Relaxed structures from a DFT study of interstitial H near the interface of Si3N4 on the polar faces of GaN

They can include metastable forms and reference structures, such as a clean host or a free molecule. Learned potentials proposed many of the starting structures, and made any amorphous part.

A periodic cell (Ga75H21N146Si50), relaxed in r2SCAN:
292
Lattice="11.4786 0 0 -0.4415 11.4701 0 -0.2932 -0.2245 23.9293" pbc="T T T"
H 7.21 10.287 0.051
N 10.158 1.212 0.455
N 0.029 6.6 0.53
N 9.176 4.385 0.696
N 6.103 4.948 0.742
N 6.995 1.945 0.795
N 3.85 2.668 0.81
N 0.758 3.541 0.84
N 2.161 8.837 0.845
N 10.531 9.615 0.787
N 4.284 11.091 0.811
N 1.678 0.411 0.86
N 3.053 5.75 0.856
N 8.291 7.334 0.928
N 5.255 8.062 0.912
N 7.405 10.389 1.035
Ga 8.737 2.478 1.259
Ga 10.126 7.816 1.338
Ga 9.225 10.953 1.32
Ga 0.396 1.657 1.37
Ga 5.688 3.143 1.407
Ga 2.588 4.054 1.443
Ga 10.951 4.856 1.419
Ga 7.826 5.541 1.445
Ga 4.741 6.247 1.41
Ga 1.78 7.011 1.351
Ga 0.836 10.157 1.391
Ga 6.513 0.26 1.458
Ga 3.359 0.881 1.483
Ga 3.904 9.323 1.511
Ga 6.99 8.595 1.57
N 0.348 1.729 3.345
N 8.79 2.492 3.274
N 10.963 4.82 3.339
N 1.688 7.075 3.345
N 10.1 7.832 3.306
N 9.214 10.926 3.302
N 6.525 0.189 3.411
N 3.464 0.939 3.424
N 5.647 3.247 3.365
N 2.568 3.985 3.393
N 7.863 5.535 3.37
N 4.808 6.305 3.382
N 3.904 9.354 3.428
N 0.807 10.11 3.369
N 6.996 8.601 3.474
Ga 1.671 0.436 3.996
Ga 10.084 1.225 3.996
Ga 7.006 1.986 3.965
Ga 3.895 2.725 4.033
Ga 0.8 3.498 3.994
Ga 9.203 4.258 3.977
Ga 6.094 5.018 4.017
Ga 3.017 5.792 3.974
Ga -0.056 6.591 4.011
Ga 8.346 7.321 4.011
Ga 2.113 8.848 4.022
Ga 10.523 9.633 3.976
Ga 7.449 10.418 4.009
Ga 5.222 8.071 4.061
Ga 4.338 11.148 4.066
N 7.002 1.984 5.935
N 9.209 4.271 5.93
N 3.015 5.8 5.943
N 10.522 9.642 5.938
N 1.681 0.452 5.968
N 10.087 1.22 5.96
N 3.897 2.739 5.982
N 0.804 3.506 5.952
N 6.109 5.028 5.96
N -0.072 6.579 5.959
N 8.339 7.339 5.954
N 5.221 8.091 5.995
N 2.123 8.871 5.972
N 7.448 10.412 5.962
N 4.337 11.157 6.008
Ga 6.555 0.206 6.602
Ga 3.439 0.962 6.625
Ga 0.374 1.728 6.625
Ga 8.758 2.491 6.587
Ga 5.668 3.241 6.594
Ga 2.57 4.021 6.598
Ga 10.974 4.786 6.587
Ga 7.879 5.55 6.56
Ga 4.777 6.295 6.597
Ga 1.706 7.081 6.59
Ga 10.097 7.873 6.6
Ga 7 8.621 6.574
Ga 3.887 9.367 6.613
Ga 0.801 10.146 6.623
Ga 9.211 10.907 6.611
N 8.754 2.502 8.541
N 5.663 3.241 8.545
N 10.986 4.795 8.54
N 7.876 5.571 8.497
N 4.784 6.294 8.544
N 1.711 7.093 8.532
N 6.995 8.632 8.518
N 6.543 0.199 8.564
N 3.44 0.97 8.582
N 0.385 1.73 8.599
N 2.571 4.022 8.557
N 10.104 7.908 8.55
N 3.886 9.363 8.553
N 0.812 10.152 8.596
N 9.211 10.912 8.573
Ga 9.199 4.308 9.127
Ga -0.059 6.606 9.138
Ga 8.33 7.359 9.121
Ga 5.231 8.092 9.134
Ga 10.082 1.231 9.196
Ga 6.989 1.983 9.19
Ga 3.892 2.755 9.213
Ga 0.825 3.519 9.237
Ga 6.126 5.023 9.152
Ga 3.007 5.806 9.19
Ga 2.129 8.863 9.224
Ga 7.44 10.402 9.188
Ga 4.314 11.146 9.18
Ga 1.702 0.446 9.288
Ga 10.542 9.682 9.286
N 8.341 7.389 11.038
N 10.059 1.252 11.136
N 9.191 4.356 11.052
N 6.14 4.999 11.102
N 3.001 5.815 11.132
N -0.064 6.647 11.059
N 5.247 8.07 11.07
N 4.277 11.105 11.119
N 6.989 1.971 11.16
N 3.891 2.769 11.17
N 0.818 3.537 11.234
N 2.143 8.842 11.182
N 7.429 10.407 11.156
N 1.717 0.437 11.276
N 10.553 9.752 11.322
Ga 6.477 0.164 11.722
Ga 8.771 2.579 11.693
Ga 10.954 4.88 11.651
Ga 7.865 5.639 11.723
Ga 4.795 6.276 11.676
Ga 10.086 7.908 11.739
Ga 7 8.602 11.704
Ga 5.665 3.234 11.766
Ga 1.672 7.059 11.816
Ga 3.928 9.294 11.755
Ga 3.491 0.977 11.863
Ga 0.346 1.722 11.853
Ga 2.593 4.066 11.903
Ga 9.125 11.008 11.868
Ga 0.928 10.11 12.019
H 3.798 1.144 13.447
H 0.196 1.536 13.39
N 8.956 2.969 13.543
N 6.107 0.001 13.558
N 10.788 5.217 13.584
N 8.076 5.8 13.644
N 5.015 6.147 13.564
N 9.993 7.837 13.639
N 6.99 8.321 13.6
N 1.4 7.127 13.738
N 4.056 8.699 13.749
N 2.93 4.312 13.774
N 9.025 0 13.94
N 5.572 3.171 13.857
H -0.02 4.55 13.998
N 1.57 9.808 13.969
H 6.542 3.431 14.075
Si 9.147 4.592 14.082
H 4.246 9.638 14.132
Si 8.397 7.447 14.17
Si 5.501 7.643 14.19
Si 4.531 4.706 14.303
Si -0.22 6.85 14.266
H 0.447 2.669 14.431
Si 2.383 8.327 14.493
H 9.327 10.974 14.485
Si 5.6 1.35 14.559
Si 6.959 11.19 14.641
Si 8.848 1.724 14.693
N 0.554 3.403 15.138
N 7.265 1.404 15.264
Si 2.171 3.927 15.25
Si 0.901 10.588 15.265
N 1.528 0.802 15.481
N 9.205 4.334 15.748
N 10.678 10.644 15.686
N 3.382 2.761 15.809
N 4.673 0.513 15.919
N 10.101 1.838 15.902
N 5.703 7.678 15.898
N 8.463 7.895 15.883
N 4.661 4.923 16.017
N -0.386 6.802 16.013
N 6.596 10.237 15.992
Si 3.028 1.194 16.235
Si 10.618 3.462 16.162
N 2.787 7.994 16.181
Si -0.094 0.806 16.274
H 9.059 5.126 16.361
N 1.939 5.233 16.42
Si 7.027 8.63 16.475
H 6.614 2.27 16.816
Si 4.593 3.425 16.853
Si 9.819 7.611 16.906
Si 4.372 7.924 16.888
N 1.292 10.015 16.91
Si 5.229 10.893 16.958
Si 3.437 5.411 17.198
Si 0.488 5.754 17.156
Si -0.357 10.207 17.314
N 5.932 2.634 17.498
N 4.221 9.573 17.463
N 11.077 4.204 17.604
Si 2.509 9.153 17.634
H 6.858 6.053 17.798
N 2.593 1.33 17.875
N -0.126 0.333 17.999
N 10.302 8.932 17.956
N 9.44 6.45 18.091
N 4.086 6.688 18.111
N 3.596 3.979 18.165
N 7.008 8.824 18.183
N 6.684 0.204 18.289
H 2.028 0.603 18.287
H 8.834 2.144 18.524
N 0.619 6.739 18.586
Si 7.961 6.027 18.772
Si 6.006 1.685 18.939
Si 2.83 2.662 18.885
Si 10.083 3.893 19.049
Si 7.291 10.416 18.977
N 9.663 2.215 19.11
Si 10.374 0.692 19.415
N 8.414 4.483 19.352
Si 10.6 6.496 19.402
N 2.12 8.801 19.372
N 8.96 10.707 19.488
Si 10.098 9.305 19.658
N 4.251 2.031 19.784
Si 4.29 6.215 19.828
Si 6.482 8.142 19.758
Si 1.616 7.232 19.944
N 1.594 2.992 20.046
N 4.215 10.763 19.979
N 11.017 4.926 20.065
N 5.448 4.853 20.166
N 7.49 6.848 20.232
N 6.583 2.538 20.322
N 2.587 5.819 20.264
N 9.892 7.764 20.331
N 4.89 7.804 20.355
N 6.694 9.709 20.388
N 2.197 0.301 20.509
Si 7.172 4.151 20.456
Si 1.227 4.617 20.624
N -0.014 9.882 20.595
Si 1.767 10.024 20.636
Si 3.899 0.544 20.674
Si 5.01 3.273 20.725
Si 4.537 9.448 20.989
N 11.009 0.953 21.117
Si 1.188 1.544 21.073
H -0.365 10.688 21.121
N 0.696 7.302 21.535
Si 8.689 7.342 21.482
H 0.185 8.187 21.515
N 2.951 9.62 21.973
Si 7.203 10.007 21.979
N 8.35 0.212 22.203
N 7.352 4.338 22.198
N 4.508 3.52 22.338
N 0.806 4.775 22.324
N 9.561 5.977 22.343
N 4.127 0.854 22.377
N 8.172 8.663 22.391
Si 9.793 1.223 22.507
N 10.108 3.003 22.532
H 5.365 6.055 22.541
N 5.452 9.962 22.486
H 7.574 0.758 22.604
N 1.676 2.225 22.578
Si -0.151 6.184 22.634
Si 8.969 4.373 22.856
Si 5.742 4.684 22.925
Si 3.435 2.288 23.023
Si 0.385 3.305 23.048
Si 3.981 10.731 22.995
H 10.172 9.377 23.695
H 7.94 7.31 23.849
H 5.001 7.93 23.823
H 1.971 8.66 23.751

A periodic cell (Ga150H43N292Si100, charge +1), relaxed in HSE06:
585
Lattice="11.0371 11.4701 0 -11.9201 11.4701 0 -0.2932 -0.2245 23.9293" pbc="T T T"
H -4.236 10.295 0.018
H 7.246 10.279 0.06
N -1.75 12.689 0.441
N 0.027 6.617 0.536
N 9.712 12.686 0.455
N -0.407 18.078 0.522
N -2.304 4.397 0.691
N -2.732 15.86 0.684
N 5.667 16.425 0.735
N 0.751 3.551 0.837
N -0.938 9.625 0.793
N -7.176 11.077 0.774
N 4.289 11.097 0.825
N -4.928 13.427 0.814
N 6.56 13.416 0.806
N 3.422 14.148 0.807
N -8.088 14.171 0.839
N 0.333 15.02 0.831
N -5.789 16.438 0.766
N 1.723 20.314 0.835
N -1.384 21.093 0.795
N 3.054 5.765 0.884
N -3.179 7.346 0.922
N -6.214 8.068 0.894
N 5.262 8.069 0.935
N 2.168 8.849 0.86
N -10.238 11.889 0.861
N 1.248 11.891 0.869
N 2.617 17.229 0.866
N -3.616 18.815 0.936
N -4.06 10.395 1.006
N 7.414 10.389 1.045
Ga -2.246 10.961 1.319
Ga 9.231 10.957 1.336
Ga -3.183 13.959 1.255
Ga 8.301 13.957 1.266
Ga -1.786 19.294 1.349
Ga 0.401 1.667 1.367
Ga -0.529 4.867 1.419
Ga -3.649 5.552 1.446
Ga 4.75 6.249 1.426
Ga 1.781 7.022 1.368
Ga -1.346 7.829 1.35
Ga 0.843 10.169 1.408
Ga -5.391 11.732 1.449
Ga -0.037 13.138 1.369
Ga -6.233 14.632 1.412
Ga 5.259 14.62 1.413
Ga 2.155 15.533 1.449
Ga -0.963 16.329 1.411
Ga 4.306 17.724 1.414
Ga 1.34 18.483 1.359
Ga 0.397 21.639 1.398
Ga 2.576 4.072 1.467
Ga -7.564 9.328 1.493
Ga 3.911 9.324 1.532
Ga 6.087 11.731 1.476
Ga -8.549 12.359 1.457
Ga 2.924 12.364 1.495
Ga -4.073 17.02 1.458
Ga -4.48 8.608 1.559
Ga 6.999 8.596 1.589
N 0.352 1.735 3.342
N -0.514 4.827 3.338
N -1.375 7.84 3.311
N -2.26 10.933 3.298
N 9.22 10.93 3.312
N -0.087 13.206 3.342
N -3.123 13.968 3.27
N 8.354 13.968 3.276
N -0.95 16.294 3.332
N 1.25 18.55 3.344
N -1.813 19.307 3.313
N 2.566 3.994 3.409
N -3.611 5.542 3.367
N 4.814 6.309 3.396
N 1.69 7.084 3.357
N -7.57 9.357 3.41
N 3.909 9.359 3.443
N 0.813 10.118 3.379
N -5.389 11.659 3.401
N 6.091 11.661 3.421
N -8.447 12.411 3.406
N 3.031 12.415 3.43
N -6.269 14.725 3.371
N 5.213 14.722 3.367
N 2.134 15.459 3.394
N -4.045 17.011 3.38
N 4.373 17.78 3.38
N 0.371 21.584 3.368
N -4.477 8.608 3.461
N 7.004 8.604 3.489
Ga 0.8 3.503 4
Ga -2.271 4.265 3.979
Ga 3.021 5.799 3.985
Ga -0.053 6.596 4.019
Ga -3.13 7.328 4.011
Ga 2.118 8.853 4.036
Ga -0.952 9.64 3.981
Ga -4.024 10.423 4.006
Ga 7.457 10.419 4.024
Ga -10.239 11.914 3.988
Ga 1.235 11.915 4.002
Ga -1.831 12.702 3.995
Ga 9.65 12.7 4
Ga -4.91 13.461 3.957
Ga 6.572 13.461 3.97
Ga -8.022 14.198 4.03
Ga 3.461 14.201 4.039
Ga 0.364 14.974 3.995
Ga -2.708 15.731 3.982
Ga -5.818 16.492 4.025
Ga 5.659 16.494 4.019
Ga 2.581 17.267 3.974
Ga -0.493 18.063 4.014
Ga -3.565 18.793 4.025
Ga 1.68 20.323 4.02
Ga -1.39 21.106 3.983
Ga -6.251 8.078 4.055
Ga 5.229 8.072 4.076
Ga -7.136 11.152 4.056
Ga 4.344 11.152 4.078
N -2.265 4.273 5.93
N -0.951 9.645 5.94
N -4.913 13.455 5.93
N 6.566 13.455 5.938
N -2.705 15.743 5.934
N 2.579 17.272 5.94
N -1.393 21.112 5.942
N -1.387 1.221 5.962
N 0.808 3.508 5.955
N 3.021 5.802 5.952
N -0.067 6.58 5.965
N -3.136 7.341 5.952
N -6.252 8.094 5.987
N 5.227 8.091 6.007
N -9.35 8.871 5.967
N 2.129 8.872 5.983
N -4.024 10.413 5.957
N 7.454 10.411 5.973
N -7.136 11.157 5.998
N 4.343 11.158 6.017
N -10.234 11.924 5.961
N 1.245 11.926 5.971
N -1.828 12.692 5.958
N -8.019 14.21 5.979
N 3.461 14.212 5.985
N 0.368 14.979 5.952
N -5.804 16.5 5.967
N 5.673 16.5 5.959
N -0.509 18.049 5.96
N -3.576 18.809 5.965
Ga 0.381 1.729 6.624
Ga -2.715 2.492 6.588
Ga 2.576 4.021 6.6
Ga -0.5 4.787 6.59
Ga -3.594 5.552 6.559
Ga 4.783 6.294 6.607
Ga 1.712 7.081 6.598
Ga -1.377 7.875 6.599
Ga -4.474 8.623 6.57
Ga 7.005 8.619 6.586
Ga -7.586 9.37 6.607
Ga 3.894 9.367 6.623
Ga -10.67 10.148 6.62
Ga 0.807 10.149 6.626
Ga -2.264 10.91 6.61
Ga 9.217 10.908 6.616
Ga -5.361 11.678 6.596
Ga 6.12 11.677 6.609
Ga -8.475 12.433 6.62
Ga 3.003 12.434 6.629
Ga -0.063 13.201 6.625
Ga -3.159 13.962 6.586
Ga -6.247 14.711 6.593
Ga 5.233 14.713 6.594
Ga 2.133 15.494 6.598
Ga -0.942 16.257 6.59
Ga -4.036 17.019 6.57
Ga 4.34 17.769 6.592
Ga 1.268 18.553 6.589
Ga -1.817 19.343 6.606
N -2.72 2.5 8.541
N -0.486 4.793 8.542
N -3.597 5.569 8.495
N -6.692 6.294 8.54
N 1.718 7.09 8.54
N -1.369 7.907 8.549
N -4.48 8.632 8.514
N 6.997 8.627 8.53
N -7.59 9.361 8.546
N -3.162 13.971 8.539
N -6.253 14.71 8.546
N 5.226 14.71 8.545
N -0.932 16.265 8.543
N -4.042 17.038 8.508
N 1.27 18.562 8.531
N 0.389 1.73 8.597
N 2.577 4.021 8.559
N 4.789 6.29 8.554
N 3.894 9.358 8.563
N -10.664 10.149 8.592
N 0.817 10.153 8.599
N -2.264 10.913 8.571
N 9.215 10.91 8.577
N -5.373 11.668 8.558
N 6.108 11.667 8.571
N -8.475 12.439 8.575
N 3.005 12.439 8.586
N -0.052 13.2 8.6
N 2.133 15.493 8.555
N -1.814 19.375 8.556
Ga -2.273 4.305 9.124
Ga -5.348 5.024 9.144
Ga -0.054 6.603 9.136
Ga -3.144 7.359 9.115
Ga -6.244 8.092 9.126
Ga 5.236 8.082 9.149
Ga -2.718 15.774 9.131
Ga -0.498 18.075 9.143
Ga -3.587 18.825 9.131
Ga -1.391 1.23 9.193
Ga 0.834 3.516 9.239
Ga 3.014 5.801 9.202
Ga -9.346 8.861 9.219
Ga 2.133 8.861 9.223
Ga -4.036 10.402 9.183
Ga 7.446 10.397 9.191
Ga -7.16 11.145 9.172
Ga 4.321 11.143 9.181
Ga -1.835 12.702 9.193
Ga -4.928 13.451 9.187
Ga 6.553 13.453 9.189
Ga -8.023 14.222 9.214
Ga 3.455 14.227 9.209
Ga 0.387 14.99 9.234
Ga -5.793 16.488 9.163
Ga 2.568 17.277 9.187
Ga -0.933 9.682 9.281
Ga -10.213 11.914 9.279
Ga 1.266 11.917 9.287
Ga -1.374 21.148 9.286
N -2.279 4.349 11.049
N -3.133 7.385 11.03
N -3.578 18.852 11.049
N -1.414 1.248 11.134
N -5.334 4.997 11.093
N 3.009 5.807 11.149
N -0.057 6.64 11.056
N 5.249 8.05 11.09
N -6.23 8.066 11.062
N -7.198 11.098 11.109
N 4.285 11.096 11.123
N -1.855 12.721 11.134
N -2.726 15.818 11.057
N -5.779 16.458 11.117
N 2.56 17.285 11.131
N -0.506 18.113 11.065
N 0.831 3.533 11.237
N -9.335 8.837 11.179
N 2.147 8.839 11.182
N -4.048 10.403 11.153
N 7.434 10.396 11.163
N -4.927 13.436 11.155
N 6.551 13.439 11.16
N -8.023 14.231 11.17
N 3.454 14.24 11.169
N 0.38 15.008 11.229
N -0.922 9.75 11.316
N -10.202 11.9 11.261
N 1.286 11.907 11.281
N -1.366 21.213 11.323
Ga -0.515 4.873 11.646
Ga -2.7 2.573 11.69
Ga -3.605 5.632 11.708
Ga -6.68 6.273 11.665
Ga 4.799 6.253 11.716
Ga -1.385 7.902 11.724
Ga -4.477 8.596 11.694
Ga 7 8.591 11.718
Ga -7.549 9.29 11.74
Ga -5.444 11.632 11.713
Ga 6.045 11.629 11.714
Ga -3.148 14.041 11.697
Ga -0.966 16.346 11.653
Ga -4.052 17.1 11.726
Ga -1.835 19.372 11.748
Ga 0.355 1.717 11.844
Ga 1.678 7.056 11.813
Ga 3.93 9.281 11.751
Ga 3.064 12.446 11.846
Ga -0.091 13.194 11.845
Ga -6.254 14.689 11.774
Ga 5.229 14.707 11.756
Ga 1.229 18.529 11.818
Ga 2.608 4.056 11.921
Ga -2.351 11.007 11.856
Ga 9.133 11.005 11.857
Ga -8.429 12.437 11.857
Ga 2.151 15.537 11.896
Ga -10.55 10.11 12.006
Ga 0.93 10.108 12.008
H 0.212 1.518 13.388
H -8.168 12.589 13.444
H -0.238 13.015 13.39
N -2.513 2.963 13.54
N -5.815 11.483 13.548
H 3.422 12.637 13.451
N -0.677 5.207 13.58
N -3.392 5.782 13.626
N -6.466 6.136 13.553
N 5.021 6.101 13.615
N -1.48 7.821 13.621
N -4.491 8.293 13.586
N 6.979 8.299 13.618
N 5.676 11.469 13.552
N -2.982 14.431 13.55
N -1.133 16.677 13.59
N -3.843 17.258 13.647
N 1.405 7.131 13.735
N -7.426 8.694 13.74
N 0.947 18.605 13.746
N -1.937 19.296 13.651
N 2.958 4.276 13.8
N 4.054 8.674 13.753
N 2.474 15.785 13.775
N -2.898 11.477 13.933
N -6.343 14.6 13.873
N 5.125 14.642 13.856
H -0.011 4.542 14
N -9.92 9.817 13.964
N 1.576 9.811 13.969
N 8.585 11.48 13.95
H -0.466 16.014 14.006
Si -2.316 4.584 14.069
Si -3.075 7.425 14.14
H -7.228 9.63 14.12
H 4.258 9.61 14.128
H -5.372 14.847 14.091
H 6.089 14.909 14.079
Si -2.775 16.051 14.082
Si -5.983 7.63 14.177
Si 5.492 7.612 14.204
Si -3.531 18.897 14.177
Si -0.215 6.842 14.251
Si 4.074 16.175 14.294
Si -0.672 18.311 14.273
H 0.008 14.144 14.447
Si -7.361 16.113 14.363
H 0.46 2.654 14.451
Si 2.382 8.329 14.49
H -2.16 10.982 14.478
H 9.326 10.985 14.495
Si 5.144 12.826 14.52
Si 1.936 19.812 14.479
Si -4.521 11.184 14.618
Si 6.963 11.204 14.636
Si -6.319 12.807 14.58
Si -3.088 13.192 14.707
Si 8.412 13.199 14.696
N 0.561 3.398 15.145
N 0.114 14.872 15.157
Si 2.183 3.908 15.266
Si -10.591 10.592 15.26
Si 0.904 10.591 15.259
N -4.664 12.847 15.285
N 6.815 12.879 15.257
Si 1.726 15.409 15.257
N -10.4 12.268 15.519
N 1.086 12.276 15.484
N -2.264 4.334 15.736
N -0.797 10.652 15.677
N -2.718 15.795 15.747
N -1.255 22.118 15.684
N -3 7.872 15.846
N 2.938 14.237 15.803
N -1.378 1.844 15.915
N -5.78 7.655 15.891
N 5.686 7.684 15.914
N -4.888 10.178 15.925
N -7.262 11.935 15.903
N 4.226 11.992 15.893
N -1.82 13.308 15.899
N -8.551 14.21 15.851
N -3.474 19.343 15.895
N -0.373 6.803 15.998
N 6.598 10.244 15.993
N 4.196 16.404 16.008
N -0.848 18.249 16.025
N -7.212 16.298 16.096
Si -0.853 3.468 16.158
N -8.675 8.029 16.169
N 2.792 8.021 16.19
Si 2.586 12.671 16.224
Si -1.31 14.929 16.166
Si -0.1 0.803 16.289
H -2.407 5.129 16.343
Si -0.536 12.282 16.261
Si -8.898 12.647 16.28
N 1.955 5.251 16.396
Si -4.436 8.593 16.428
H -2.88 16.577 16.365
N 1.489 16.701 16.446
Si 7.017 8.625 16.473
H 6.174 13.732 16.737
Si 4.154 14.904 16.825
Si -1.648 7.612 16.873
Si -7.098 7.93 16.887
Si 4.367 7.928 16.912
N -10.207 10.008 16.897
N 1.29 10.028 16.905
Si -6.206 10.866 16.913
Si 5.215 10.898 16.895
Si -2.126 19.045 16.92
Si -7.387 14.806 16.989
Si 0.5 5.759 17.139
H -5.511 13.515 17.072
Si 3.446 5.392 17.201
Si 2.991 16.878 17.207
Si 0.025 17.212 17.168
Si -0.357 10.215 17.3
Si -0.82 21.662 17.304
N 5.518 14.128 17.434
N -7.235 9.574 17.514
N 4.213 9.599 17.492
N -0.401 4.225 17.597
Si 2.491 9.148 17.621
Si -8.97 9.158 17.593
N -0.86 15.665 17.616
N -6.236 13.816 17.727
H -4.634 6.075 17.795
H -5.093 17.507 17.833
N -1.164 8.93 17.935
N -9.333 12.82 17.925
N 2.172 12.783 17.875
N -1.645 20.384 17.948
N -0.153 0.308 18.008
N -0.56 11.806 17.994
N -2.038 6.463 18.06
N 4.072 6.688 18.119
N -4.384 8.766 18.147
N -2.509 17.885 18.116
N 3.631 18.169 18.101
N 3.497 4.002 18.21
N 6.976 8.829 18.187
N -5.075 11.582 18.172
H 1.517 12.103 18.233
N 3.185 15.437 18.166
N 6.156 11.671 18.324
H -9.89 12.085 18.331
H -2.603 2.162 18.455
N 0.622 6.748 18.573
H -3.147 13.593 18.62
N 0.155 18.213 18.593
Si -3.508 6.042 18.743
Si -3.991 17.452 18.809
Si -4.099 10.363 18.873
Si 5.603 13.247 18.891
Si 2.408 14.122 18.874
Si -9.243 14.188 18.942
Si -1.392 3.908 19.04
Si 7.27 10.405 18.978
N -1.816 2.226 19.095
N -2.267 13.669 19.121
Si -1.861 15.35 19.052
Si -6.022 12.729 19.153
N -3.069 4.501 19.325
N -9.37 8.839 19.329
H 4.758 10.826 19.256
Si -1.128 0.693 19.416
Si -0.889 6.519 19.366
N 2.12 8.805 19.375
Si -1.535 12.157 19.414
N -3.551 15.892 19.364
Si -1.338 17.954 19.41
N -2.484 10.679 19.489
N 8.926 10.704 19.479
Si -1.357 9.301 19.636
Si -1.857 20.763 19.639
Si -4.968 8.129 19.711
Si 4.268 6.166 19.826
Si 6.468 8.127 19.762
N 3.846 13.474 19.772
Si 3.845 17.767 19.819
Si 1.608 7.222 19.942
N -6.951 11.381 19.945
Si 1.162 18.731 19.925
N 1.302 3.007 19.971
N 1.185 14.473 20.041
N -0.524 4.981 20.067
N 4.19 10.702 20.069
N -8.094 13.733 20.112
N -0.911 16.385 20.066
N -3.978 6.844 20.228
N -6.483 16.31 20.175
N 4.993 16.38 20.173
N 2.146 17.333 20.249
N -4.437 18.323 20.241
N 2.557 5.805 20.274
N -1.582 7.774 20.307
N -6.572 7.925 20.269
N -4.826 9.753 20.31
N 6.145 14.084 20.281
N -2.037 19.229 20.334
Si -4.31 4.232 20.446
N 4.875 7.769 20.372
N 6.646 9.71 20.388
N -5.503 13.904 20.377
Si -4.802 15.478 20.447
N -9.799 11.773 20.503
N 1.77 11.766 20.513
Si 1.13 4.629 20.621
N -0.014 9.892 20.591
Si -9.778 10.049 20.57
Si 1.736 10.012 20.633
Si 0.79 16.108 20.611
N -0.495 21.351 20.575
Si 3.438 12.045 20.719
Si 4.572 14.781 20.7
Si -6.696 9.74 20.795
Si -8.161 12.172 20.796
Si -7.007 14.778 20.775
N -0.521 0.929 21.135
Si 1.112 1.582 21.054
Si 4.521 9.338 21.089
H -0.37 10.705 21.103
N -0.881 12.428 21.11
Si 0.763 13.03 21.066
H -0.844 22.163 21.096
N 0.687 7.319 21.531
Si -2.778 7.363 21.463
H 0.161 8.19 21.493
Si -3.242 18.807 21.48
N 0.255 18.802 21.529
H -0.303 19.654 21.485
N -8.342 9.878 21.659
Si -4.21 10.083 21.912
N 2.953 9.66 21.96
Si 7.199 10.003 21.975
N -3.52 11.734 22.14
N -4.13 4.371 22.189
N 7.877 11.676 22.223
N -4.552 15.742 22.18
N 0.76 4.797 22.325
N -3.285 8.724 22.314
N 4.077 14.991 22.32
N 0.38 16.264 22.312
N -2.359 17.451 22.337
N -1.933 6.012 22.353
N 8.162 8.665 22.376
N -5.946 10.144 22.391
H -4.323 12.293 22.448
N 3.708 12.328 22.387
N -7.4 15.071 22.421
Si -1.71 1.221 22.521
N 1.659 2.276 22.54
N -1.388 3.008 22.53
H -6.137 6.061 22.542
N 5.438 9.934 22.508
N -7.859 12.389 22.47
Si -2.089 12.717 22.507
N -1.778 14.485 22.526
H 5.491 6.085 22.556
Si -0.169 6.21 22.642
N 1.257 13.709 22.567
Si -0.593 17.663 22.629
H 7.112 12.207 22.656
Si -2.943 15.838 22.84
Si -2.513 4.391 22.855
Si -6.133 16.163 22.947
Si 5.301 16.164 22.92
Si 0.36 3.324 23.047
Si 3.988 10.739 23.025
Si -7.428 10.815 22.954
Si 3.006 13.778 23.026
Si -8.505 13.853 23.049
Si -0.037 14.793 23.042
H -1.288 9.388 23.704
H 1.485 20.098 23.745
H -1.746 20.857 23.706
H -3.52 7.286 23.843
H -6.469 7.901 23.807
H 5.016 7.927 23.849
H 1.964 8.663 23.77
H -3.97 18.782 23.859
